formula  symmetry  system  theory  remark  effective mass of electrons [mₑ]  lab value
BaPbN2C2S2Cl2  Pm, #6  -2.4% uniaxial strain along [010]  GGA-PBEsol  -  0.84  -
zinc-blende InP  F-43m  +1.5% uniaxial strain along [110], other dimensions held  r²SCAN  -  0.07  unstrained InP (zincblende, F-43m): electron mass = 0.077 m_e (300 K)
Hf2TiS6  C2/m, #12  -1% biaxial strain in the (001) plane  r2SCAN+D3(BJ)  doubtful  0.67  -
RbKMnF4  I4mm, #107  +3% biaxial strain in the (100) plane  GGA-PBE  -  0.52  -
Sc4In3YN8  Pm  +0.8% biaxial strain in the (001) plane  GGA-PBEsol  -  0.41  -
AgFeF4  Cmmm, #65  -  GGA-PBEsol  doubtful  5.35  -
Rb2LiLuCl6  R-3m, #166  on the lattice of Cs2LiLuCl6  WC  -  1.01  -
Ag3Bi2SbS6  P-3m1  -  GGA-PBE  doubtful: the gap is so narrow that the bands may be inverted  0.23  -
Ba2SrTi3O9  Cmmm  -3.6% uniaxial strain along [010]  GGA-PBE  -  0.59  -
In2GaAlS6  Cm, #8  +3% biaxial strain in the (010) plane, other dimensions held  GGA-PBEsol  -  0.52  -
mercury thiogallate  Aem2, #39  -  r²SCAN  -  0.21  -
BaCaHf2O6  Fm-3m, #225  on the lattice of BaCaTi2O6  PBEsol+U  -  0.43  -
Mo2S3Se  P3m1, #156  +2.4% uniaxial strain along [1-100]  LDA  doubtful  0.62  -
ScNbO4  P-4m2  -  revTPSS  doubtful  0.62  -
hexagonal boron nitride  -  at 1.5 GPa  GFN1-xTB (tight binding)  -  0.59  -
MgCd2ZnS4  P3m1, #156  -1% uniaxial strain along [1-100]  BLYP  -  0.18  -
CSiO4  F222, #22  -  r²SCAN  -  0.56  -
InB7N8  Cmm2, #35  -  PBE+D3(BJ)  -  0.77  -
GeSn2N4  P21/m  +3% uniaxial strain along [001]  GGA-PBEsol  -  0.12  -
LuGa3O6  Cm, #8  -  GGA-PBE  -  0.29  -
beta-germanium nitride  P6_3/m, #176  -  GGA-PBE  -  0.23  -
LuGaAl2O6  Cm, #8  -  rSCAN  -  0.37  -
cadmium iodide  -  2D form  r²SCAN  -  0.48  -
BaSrZrTiO6  Pmm2, #25  -  LDA  -  0.58  -
TiSnO4  Pnc2, #30  -0.8% uniaxial strain along [010]  GGA-PBE  -  1.10  -
CuGaAsCl  I2_12_12_1, #24  -  GGA-PBE  doubtful: the gap is so narrow that the bands may be inverted  0.08  -
Sr2HfPbO6  Fm-3m  -  LDA  -  0.33  -
TlCl  Cmcm  -0.5% biaxial strain in the (100) plane  GLLB-SC  -  0.34  unstrained TlCl (Pm-3m): electron mass = 0.56 m_e (polaron mass, cyclotron resonance)
Y6ScGaN8  P2/m  +2.4% biaxial strain in the (001) plane  GGA-PBEsol  doubtful: the gap is so narrow that the bands may be inverted  0.19  -
CsLiTa2O6  Pmm2, #25  -  r2SCAN+rVV10  doubtful  0.64  -
Zn2InAl3O8  Cm, #8  -1.5% biaxial strain in the (010) plane  GGA-PBE  -  0.29  -
GeZr2O6  C2, #5  -  GGA-PBE  -  0.69  -